## the reaction SiH2CH3* → SiHCH3* + H* on Si-terminated PtSi(011) (axes b < a < c)
r2SCAN+rVV10//rev-vdW-DF2 results
remark: not checked against measurements
reaction energy (each species adsorbed separately): -0.37 eV

## aqueous half-reaction [AsO(OH)3] + 2 H⁺ + 2 e⁻ ⇌ [As(OH)3] + H2O
PBE0-D3(BJ)/SMD//B3LYP-D4 with 12 explicit outer waters results
remark: the method's mean absolute error on like measurements is 0.19 V; a structure keeps a stray imaginary mode
standard reduction potential vs SHE: 0.42 V

## cubic Co (space group Fm-3m, no. 225), B interstitial (B_i), ferromagnetic phase, B at its ground-state site, 6 Co in its first shell
RPBE results
remark: rough, from a coarse k-mesh
relaxation volume: 6.8 Å³

## lone K atom on free-standing graphene with a triangular tetravacancy (central C and its three neighbours missing) singly H-terminated at its 6 rim sites, at its final position after adsorption
r2SCAN+rVV10 results
Bader charge of K: 0.90 e
Hirshfeld moment of K: 0.00 μB
net spin moment: 1 μB
shortest K-C distance: 2.77 Å

## the reaction SiH4* + Cl* → SiH3* + HCl* on Si-terminated hexagonal MoSi2(10-11)
harmonic transition-state theory on r2SCAN+rVV10//rev-vdW-DF2 results
remark: the same calculation in rev-vdW-DF2 missed its lab check on barriers
log10 of the forward rate constant in s⁻¹ (200 °C, per site at unit coverages): -6.4
log10 of the forward rate constant in s⁻¹ (300 °C, per site at unit coverages): -3.2
log10 of the forward rate constant in s⁻¹ (400 °C, per site at unit coverages): -1.0
log10 of the backward rate constant in s⁻¹ (300 °C, per site at unit coverages): 1.4

## near-interfacial V_O in an amorphous ZrO2/Al2O3 bilayer, both layers amorphous, site with 1 Al and 2 Zr neighbors in amorphous Al2O3, 0.3 Å away from interface 2
HSE results
remark: one site in one model; a metastable level; this method missed its lab check
vertical level above valence band of amorphous ZrO2 (charge +1 to 0): 4.74 eV
relaxation energy after the vertical transition (charge +1 to 0): 1.26 eV
vertical level above valence band of amorphous ZrO2 (charge 0 to +1): 2.14 eV
relaxation energy after the vertical transition (charge 0 to +1): 1.34 eV
mass-weighted displacement ΔQ between the charge states (+1/0): 3.9 amu^½ Å

## clean W(110), reaction C4H10N* → C4H8 + NH2* at a full inhibitor layer of butylamine (bound by BuNH2 → C4H10N* + ½ H2; 6.1 per nm²), supercell area of 1.48 nm²
transition-state theory on optB88-vdW//r2SCAN+rVV10 results
remark: r2SCAN+rVV10 missed its lab check on layers' densities and losses; the loss may only thin the layer; with estimated vibrations
log10 of the net rate per site in s⁻¹, ignoring competing reactions (150 °C): -9.6
log10 of the net rate per site in s⁻¹, ignoring competing reactions (250 °C): -5.3
log10 of the net rate per site in s⁻¹, ignoring competing reactions (350 °C): -2.4
log10 of the net rate per site in s⁻¹, ignoring competing reactions (450 °C): -0.2

## dissociation of BN(C(CH3)(NCH3))(CH3)* into Me-amd* and B* on the Ru(10-11) surface, Me-amd: N,N'-dimethylacetamidinate
rev-vdW-DF2 results
remark: this method missed its lab check
activation barrier from the adsorbed reactant: 1.02 eV

## CH3C(CH3)OH on the (111) surface of nickel
rev-vdW-DF2 results
remark: this method missed its lab check
formation energy (against CH4(g), H2O(g) and H2(g)): 2.08 eV

## oxygen-deficient, aluminum-doped HfO2 in the polar Pca21 structure (compensating vacancies on 3.12% of O sites, dopants on 12.5% of cation sites and filling adjacent cation layers one by one along the c axis), Hf28Al4O62 cell at zero stress, most favorable ferroelectric switching path found without constraints in 32 formula units
GGA-PBEsol results
remark: not checked against measurements
switching barrier: 38.6 meV per formula unit

## gallium zinc oxide (amorphous, 5 Ga per 1 Zn), O atom (bonded to 2 Ga and 1 Zn; 3.09 Å from the defect) at an O vacancy holding one H (charge +1; as H on metal; the missing O was bonded to 3 Ga; nearest metals Ga at 2.0 Å, Ga at 2.4 Å, Ga at 2.5 Å, Ga at 3.1 Å and Zn at 3.5 Å)
r²SCAN results
remark: such values missed their lab check; a learned potential made the glass
quadrupole coupling C_Q of ¹⁷O: 5.18 MHz
field-gradient asymmetry η: 0.70

## monoclinic ZrO2 (space group P21/c, no. 14), Sn interstitial migration, path: the lowest for long-range travel along one line, charge +4
r²SCAN results
remark: not checked against measurements
migration barrier at a hydrostatic volume change of -1.5%: 2.455 eV
migration barrier at a hydrostatic volume change of +1.5%: 2.226 eV
migration barrier at -1% strain under uniaxial stress along [100]: 2.403 eV
migration barrier at +1% strain under uniaxial stress along [100]: 2.258 eV

## 5-atom W cluster on the clean buckled-dimer Si(100)-p(2×2) surface, lowest-energy structure lying parallel to the surface
r2SCAN+rVV10 results
remark: an atom lies within the surface; the flat form isn't level
shortest W-W distance within the cluster: 2.49 Å
shortest distance to a surface Si atom: 2.49 Å
net Bader charge on the cluster: 1.14 e
net Hirshfeld spin moment on the cluster: 0.0 μB
adhesion energy against the free cluster frozen in this shape (positive if bound): 15.27 eV

## non-crystalline SiO2 with 4.1 surface OH groups per square nanometer, (cyclopentadienyl)tris(dimethylamido)hafnium adsorbed on a full inhibitor layer of pivalic acid (bound by tBuCOOH + OH* → C5H9O2* + H2O; 2.8 per nm²), less one molecule per cell,, supercell area of 1.45 nm²
ωB97M-V//r2SCAN+rVV10 results
remark: not checked against measurements; one patch of a glass that a learned potential made; the slab has a lower form
molecular adsorption energy (negative if bound): -1.15 eV

## reaction PtH2(g) + e⁻ → PtH⁻(g) + H(g)
PBE0-D3(BJ)//ωB97X-D3(BJ) results
remark: not checked against measurements
thermochemical threshold energy at 0 K: 1.63 eV

## 4H-SiC, N-F pair (N_C–F_i), 4H polytype, charge +1, spin 1/2, on the quasi-cubic site of C, about Cs symmetry, nucleus: C with 4 Si at 1.87 to 1.91 Å, 2.55 Å from the atom with the most spin, mean of 2 alike
HSE results
remark: this charge is never the stable one
principal ¹³C hyperfine value (smallest in size): 16.5 MHz
principal ¹³C hyperfine value (middle in size): 17.2 MHz
principal ¹³C hyperfine value (largest in size): 41.4 MHz
core-polarization part of the isotropic ¹³C hyperfine coupling: -8.29 MHz

## hydroxylated monoclinic HfO2(-111) with terminal and bridging OH densities of 2.3 and 2.3 nm⁻² respectively, band of the bend of CH bonded to two C (mixed with the bend of NH bonded to C and Hf; C-C stretch of CH bonded to two C; the 3rd highest in wavenumber of 9 such; one mode per cell) at the reacting site after the step OH* + aniline → NHPh* + H2O, simulation cell of 1.3 nm²
GGA-PBEsol results
remark: not checked against measurements; the product may have lower forms
infrared intensity (per cell, field normal to the surface): 22 km/mol

## amorphous In-Ga-Zn oxide (In:Ga:Zn = 5:1:3), In atom (neighbours O at 2.08, 2.15, 2.16, 2.18 and 2.19 Å; nearest metal Zn at 3.16 Å; 5.02 Å from the defect) at an O vacancy (charge +1; the missing O was bonded to 2 In, 1 Ga and 1 Zn; nearest metals In at 2.1 Å, Zn at 2.3 Å, In at 2.6 Å, In at 3.2 Å and Ga at 3.2 Å)
HSE06 on r2SCAN geometries results
remark: a learned potential made the glass; it may ionize in a larger cell; this form is never the stable one in HSE06
net s spin on the atom (in its PAW sphere): 0.005 electrons
net p spin on the atom (in its PAW sphere): 0.000 electrons
net d spin on the atom (in its PAW sphere): 0.000 electrons

## electron-induced heterolytic cleavage ZrCl2Br → ZrClBr⁺ + Cl⁻ in the gas phase
B2GP-PLYP-D3(BJ)//ωB97X-D3(BJ) results
remark: not checked against measurements
thermochemical threshold energy at 0 K: 8.94 eV

## gaseous AgCl(CNMe)⁻, doublet, anion of: chloro(methyl isocyanide)silver
ωB97X-D3(BJ) results
Ag-Cl distance: 2.365 Å
Ag-C distance (center to ligand): 2.063 Å
C-Ag-Cl angle: 176 degrees

## amorphous In-Ga-Zn oxide (In:Ga:Zn = 1:2:1), O atom (neighbours Ga at 1.86 Å (which has 4 O), Ga at 1.91 Å (4 O), In at 2.14 Å (5 O)), defect-free, quenched sample 4, 1 eV broadening, energy scale calibrated to ZnO's measured peak
LAK with a full core hole on r2SCAN geometries results
remark: such values missed their lab check; a learned potential made the glass
onset of the O K-edge absorption (where the cross-section reaches 0.25 Mb): 532.35 eV
centroid of the O K-edge absorption (over 528 to 548 eV): 538.47 eV
peak energy of the O K-edge absorption (1st of 4 peaks): 534.0 eV
peak energy of the O K-edge absorption (2nd of 4 peaks): 536.9 eV
peak energy of the O K-edge absorption (3rd of 4 peaks): 539.5 eV
peak energy of the O K-edge absorption (4th of 4 peaks): 545.8 eV

## amorphous mixed oxide of indium, gallium and zinc in the atomic proportions 1:1:2, metal with the most spin at an O vacancy (charge +1)
r²SCAN results
remark: not checked against measurements; a learned potential made the glass; this method's Ga and In couplings were 30 to 70% too small in two measured radicals; the isotropic part lacks core polarization; such forms are almost never the stable ones; some sites may ionize in a larger cell; some sites aren't minima in HSE06
isotropic ⁶⁹Ga hyperfine coupling (mean over 17 sites where that is Ga): 1327 MHz
isotropic ⁶⁹Ga hyperfine coupling (lowest of 17 sites where that is Ga): 725 MHz
isotropic ⁶⁹Ga hyperfine coupling (highest of 17 sites where that is Ga): 2021 MHz
scatter (1σ) of the isotropic ⁶⁹Ga hyperfine coupling (over 17 sites where that is Ga): 406 MHz

## reaction IrOBr2(g) → IrOBr(g) + Br(g)
CCSD(T)//ωB97X-D3(BJ) results
remark: not checked against measurements; some of this molecule's thresholds have a large triples correction; includes a large, rough spin-orbit shift; spin-contaminated
bond dissociation energy at 0 K: 2.42 eV

## the reaction 27/2 NiSi2(s) + Ni(dmap)2(g) → 1/2 Si3N4(s) + 29/2 NiSi(s) + SiO2(s) + 10 SiC(s) + 12 H2(g), dmap: 1-dimethylamino-2-propoxide
r2SCAN+rVV10//rev-vdW-DF2 results
remark: this method missed its lab check, putting depositions too far uphill
electronic reaction energy: -12.01 eV
reaction free energy with each gas at 1 bar (200 °C): -20.13 eV
reaction free energy with each gas at 1 bar (300 °C): -21.27 eV
reaction free energy with each gas at 1 bar (400 °C): -22.43 eV